HSE06 gives antifluorite Rb2O (at 2 GPa) a calculated smallest direct gap of 3.659 eV.
DD-r2SCANH gives Mg2BeCd3S6 [P3m1] a calculated smallest direct gap of 3.184 eV.